Computed values

| compound | case | theory | remark | log10 k at 100 °C (high-pressure limit, k in cm³ molecule⁻¹ s⁻¹) | log10 k at 200 °C (high-pressure limit, k in cm³ molecule⁻¹ s⁻¹) | log10 k at 300 °C (high-pressure limit, k in cm³ molecule⁻¹ s⁻¹) | log10 k at 400 °C (high-pressure limit, k in cm³ molecule⁻¹ s⁻¹) |
|---|---|---|---|---|---|---|---|
| the gas-phase ligand exchange Rh(EtCp)(CO)2 + AlH3 → RhH(CO)2 + AlH2(EtCp) | - | transition-state theory with Eckart tunneling on PBE0-D3(BJ)//ωB97X-D3(BJ) | not checked against measurements | -18.9 | -16.3 | -15.2 | -14.9 |
| gas-phase ligand exchange between B(CH$_3$)$_3$ and SiH$_3$N(CH$_3$)$_2$ to give B(CH$_3$)$_2$(N(CH$_3$)$_2$) and SiH$_3$CH$_3$ | - | transition-state theory with Eckart tunneling on ωB97M-V//ωB97X-D3(BJ) | not checked against measurements | -29.3 | -26.6 | -24.8 | -23.5 |
| the gas-phase ligand exchange WH2Cp2 + SiCl4 → WHCp2Cl + SiHCl3 | - | transition-state theory with Eckart tunneling on ωB97M-V//ωB97X-D3(BJ) | not checked against measurements | -35.9 | -31.5 | -28.6 | -26.6 |
| gas-phase protolysis TiCpCl3 + HI → TiCpCl2I + HCl | - | transition-state theory with Eckart tunneling on PW6B95-D3(BJ)//ωB97X-D3(BJ) | the same calculation in ωB97M-V missed its lab check on rates | -22.7 | -20.9 | -19.7 | -18.9 |
| the gas-phase silylation Cu(dmap)2 + SiH2Cl2 → Cu(SiHCl2)(dmap) + Hdmap | Hdmap: 1-dimethylamino-2-propanol, dmap: 1-dimethylamino-2-propoxide | transition-state theory with Eckart tunneling on ωB97M-V//ωB97X-D3(BJ) | not checked against measurements | -23.0 | -21.6 | -20.6 | -19.9 |
| the gas-phase ligand exchange Sc(N(CH3)2)3 + Si2H6 → ScH(N(CH3)2)2 + CH3N(CH3)SiH2SiH3 | - | transition-state theory with Eckart tunneling on PW6B95-D3(BJ)//ωB97X-D3(BJ) | not checked against measurements; overstated, as the saddle lies below the reactants | -16.6 | -14.7 | -13.6 | -13.1 |
| Ti(CH$_3$O)$_3$F + CH$_3$OH → Ti(CH$_3$O)$_4$ + HF (gas-phase protonolysis) | - | transition-state theory with Eckart tunneling on ωB97M-V//ωB97X-D3(BJ) | this method missed its lab check on rates | -17.9 | -17.2 | -16.7 | -16.3 |
| SiCl(CH$_3$)$_2$(OH) + H$_2$O → SiCl(CH$_3$)(OH)$_2$ + CH$_4$ (gas-phase protonolysis) | - | transition-state theory with Eckart tunneling on PBE0-D3(BJ)//ωB97X-D3(BJ) | the same calculation in ωB97M-V missed its lab check on rates | -36.0 | -31.6 | -28.7 | -26.6 |
| W(NH$_2$)$_2$F$_4$ + NH$_3$ → W(NH$_2$)$_3$F$_3$ + HF (gas-phase protonolysis) | - | transition-state theory with Eckart tunneling on ωB97M-V//ωB97X-D3(BJ) | this method missed its lab check on rates | -25.0 | -22.7 | -21.3 | -20.2 |
| gas-phase ligand exchange Ta((CH3)3CN)(N(CH3)2)3 + BH3 → TaH((CH3)3CN)(N(CH3)2)2 + BH2N(CH3)2 | - | transition-state theory with Eckart tunneling on r²SCAN-D4//ωB97X-D3(BJ) | not checked against measurements; in ωB97M-V at 300 °C it's limited by collisions, so only an upper bound; overstated, as the saddle lies below the reactants | -9.2 | -9.2 | -9.1 | -9.1 |
| gas-phase oxidative-addition pathway from RhH(CO)$_3$ + H$_2$S to RhH$_2$(SH)(CO)$_3$ | - | transition-state theory with Eckart tunneling on ωB97M-V//ωB97X-D3(BJ) | this method missed its lab check on rates; may be far slower at low pressure | -18.9 | -17.8 | -17.0 | -16.4 |
| the gas-phase protolysis SiH(N(CH3)2)3 + CH3OH → SiH(N(CH3)2)2(OCH3) + HN(CH3)2 | - | transition-state theory with Eckart tunneling on PBE0-D3(BJ)//ωB97X-D3(BJ) | the same calculation in ωB97M-V missed its lab check on rates | -23.1 | -21.5 | -20.3 | -19.5 |
| SiHCl(CH$_3$)$_2$ + H$_2$ → SiH$_2$ClCH$_3$ + CH$_4$ (gas-phase protonolysis) | - | transition-state theory with Eckart tunneling on CCSD(T)//ωB97X-D3(BJ) | the same calculation in ωB97M-V missed its lab check on rates | -52.5 | -44.1 | -38.6 | -34.7 |
| reaction MoO2F2 + (CH3)2NNH2 → MoO2(CH3N(CH3)NH)F + HF in the gas phase | - | transition-state theory with Eckart tunneling on CCSD(T)//ωB97X-D3(BJ) | the same calculation in ωB97M-V missed its lab check on rates; its basis overbinds saddles with such heavy atoms, so the barrier is probably too low | -14.2 | -14.5 | -14.6 | -14.7 |
| bimolecular gas-phase exchange GeH$_4$ + TiCl$_4$ → GeH$_3$Cl + TiHCl$_3$ | - | transition-state theory with Eckart tunneling on PW6B95-D3(BJ)//ωB97X-D3(BJ) | not checked against measurements | -31.9 | -27.9 | -25.2 | -23.3 |
| gas-phase abstraction W((CH3)3CN)2(N(CH3)2)2 + H → W(CH3C(CH2)(CH3)N)((CH3)3CN)(N(CH3)2)2 + H2 | - | transition-state theory with Eckart tunneling on ωB97M-V//ωB97X-D3(BJ) | not checked against measurements | -15.7 | -14.6 | -13.8 | -13.2 |
| the gas-phase abstraction ZrCl4 + GeH3 → ZrCl3 + GeH3Cl | - | transition-state theory with Eckart tunneling on r²SCAN-D4//ωB97X-D3(BJ) | not checked against measurements | -20.8 | -19.1 | -18.0 | -17.2 |
| gas-phase abstraction ScCp2Cl + SiCl3 → ScCp2 + SiCl4 | - | transition-state theory with Eckart tunneling on PBE0-D3(BJ)//ωB97X-D3(BJ) | not checked against measurements; in ωB97M-V at 300 °C it's limited by the products' separation, so only an upper bound; overstated, as the saddle lies below the reactants | -15.1 | -14.2 | -13.6 | -13.2 |
| gas-phase ligand-exchange reaction Rh(acac)(1,5-cod) + SiCl$_4$ → Rh(1,5-cod)Cl + SiCl$_3$OC(CH$_3$)(CHC(CH$_3$)(O)) | acac: acetylacetonate, cod: 1,5-cyclooctadiene | transition-state theory with Eckart tunneling on PBE0-D3(BJ)//ωB97X-D3(BJ) | not checked against measurements | -22.5 | -21.1 | -20.2 | -19.5 |
| gas-phase oxidative-addition pathway from Rh(CH$_2$CHCH$_2$)(CO)$_2$ + PH$_3$ to RhH(CH$_2$CHCH$_2$)(PH$_2$)(CO)$_2$ | - | transition-state theory with Eckart tunneling on ωB97M-V//ωB97X-D3(BJ) | this method missed its lab check on rates; part of the path wasn't followed, so the barrier may be higher; may be far slower at low pressure | -19.8 | -18.5 | -17.6 | -16.9 |
| the gas-phase ligand exchange AlH(CH3)2 + Si(CH3)3(N(CH3)2) → AlH(N(CH3)2)(CH3) + Si(CH3)4 | - | transition-state theory with Eckart tunneling on r²SCAN-D4//ωB97X-D3(BJ) | not checked against measurements | -25.7 | -23.9 | -22.7 | -21.8 |
| addition channel of the gas-phase WOF$_4$ + Si$_2$H$_6$ reaction leading to W(SiH$_3$O)(SiH$_3$)F$_4$ | - | transition-state theory with Eckart tunneling on CCSD(T)//ωB97X-D3(BJ) (ωB97X-V for some structures) | not checked against measurements; may be far slower at low pressure; its basis overbinds saddles with such heavy atoms, so the barrier is probably too low | -38.4 | -33.3 | -30.0 | -27.6 |
| vapor-phase abstraction reaction of Ti(CH$_3$)Cl$_3$ with hydrogen atoms producing Ti(CH$_2$)Cl$_3$ and H$_2$ | - | transition-state theory with Eckart tunneling on PBE0-D3(BJ)//ωB97X-D3(BJ) | not checked against measurements | -12.6 | -12.2 | -11.9 | -11.6 |
| HfCl$_3$I + HI → HfCl$_2$I$_2$ + HCl (gas-phase protonolysis) | - | transition-state theory with Eckart tunneling on PW6B95-D3(BJ)//ωB97X-D3(BJ) | the same calculation in ωB97M-V missed its lab check on rates | -18.1 | -17.1 | -16.3 | -15.8 |